Calculations on F⁻-induced Si-Ge bond rupture with NH₄⁺ present in the Si(GeH₃)₃-GeH₃ cluster model of SiGe in aqueous media (3 extra explicit H2O, [preassociated etchant] = 1 M, associative mechanism) with PBE0-D3(BJ)/SMD//B3LYP-D4 (remark: this method missed its lab check; the change with temperature is unreliable; ωB97M-V's barriers for Ge and SiGe are far above those from measured etch rates) yield a per-bond log10 TST rate (rate in s⁻¹) for 1 M preassociated etchant at T = 80 °C of -7.9. Calculations on the aqueous cleavage of the In-N bond of InF2(H2O)-NHIn(OH)2(H2O) (a cluster model of InN) by F⁻ (3 further explicit waters, etchant at 1 mol/L, a path on which the metal first binds the new group) with ωB97M-V/SMD//B3LYP-D4 (remark: this method missed its lab check; the change with temperature is unreliable; the metal has fewer neighbors than in many solids, so may react far more easily than its film; the metal may hold too few waters; ωB97M-V's barriers on metals are below measured ones; forms with a further bridge, which can be much lower, were left out) yield a Gibbs free energy barrier at 80 °C (largest rise from the reactants or any preceding minimum) of 77.3 kJ mol⁻¹ and a base-10 logarithm of the per-bond Eyring rate in s⁻¹ at 80 °C and an etchant concentration of 1 mol L⁻¹ of 1.4.